DFT results

Within rev-vdW-DF2, TiCl4 adsorbed on Al-terminated Al3Ti(110) is found to have a shortest bond from adsorbate Ti to surface Ti of 2.78 angstrom, a shortest adsorbate-to-substrate Ti–Al bond distance of 2.99 angstrom, a shortest adsorbate-to-substrate Cl–Al bond distance of 2.35 angstrom and an adsorbate Ti–Cl bond length of 2.43 angstrom. TiHCpCl2 adsorbed on Al-terminated γ-TiAl(110) was studied in rev-vdW-DF2, where its shortest bond from adsorbate Ti to surface Ti equals 2.96 angstrom, its shortest adsorbate-to-substrate Ti–Al bond distance equals 3.01 angstrom, its shortest adsorbate-to-substrate Cl–Al bond distance equals 2.28 angstrom, its shortest adsorbate-to-substrate H–Al bond distance equals 1.91 angstrom, its shortest adsorbate-to-substrate H–Ti bond distance equals 1.91 angstrom and its max. Ti-C bond length (adsorbate) equals 2.44 angstrom. Ti(HN(CH3)2)(N(CH3)2)2CpN adsorbed on N/Ti-terminated TiN(100) was studied in rev-vdW-DF2, where its shortest bond from adsorbate Ti to surface Ti equals 3.30 angstrom, its shortest adsorbate-to-substrate N–Ti bond distance equals 1.83 angstrom, its max. Ti-N bond length (adsorbate) equals 2.26 angstrom, its max. C-N bond length (adsorbate) equals 1.48 angstrom, its longest C-C bond length in the adsorbate equals 1.44 angstrom and its adsorbate Ti–C bond length equals 2.58 angstrom. TiCl₄ on unpassivated, bare Ti(0001) (undissociated, 0.84 molecules/nm²) was studied in r2SCAN+rVV10 (remark: partly dissociated, with a bond stretched by over 18%; may include a change of the slab's magnetic state; the slab's magnetism is unchecked; the slab's magnetism is probably much exaggerated; at best metastable, as a reacted form is lower in r2SCAN+rVV10), where its shortest adsorbate Ti–surface Ti bond length equals 2.53 angstrom, its shortest Cl(adsorbate)-Ti(surface) bond length equals 2.50 angstrom and its largest Ti-Cl bond length change upon adsorption equals 0.459 angstrom.